Simulation summary

Within DFT-r2SCAN, C13F2Hf3Mo3Zr9 in No. 1 (two widely spaced dopants) is found to have an electronic density of states near the Fermi level (within about 0.4 eV) of 0.250 states/eV per atom.

Within DFT-PBEsol, a (001) slab of Cu2V3 in No. 139 (6.9 Å thin film) is found to have an electronic density of states near the Fermi level (within about 0.2 eV) of 1.276 states/eV per atom.

Within PET-MAD-S 1.6 (machine-learned potential), Na substituting for Zr (site 1 of 2) in Hf4Zr3Ti in Pmn21 (1 in 12) is found to have a ΔE_sub of 1.87 eV.

RbSb2 in No. 12 was studied in mBEEF (remark: doubtful: it includes the strain energy of another functional's geometry), where its enthalpy of formation equals -0.37 eV/atom.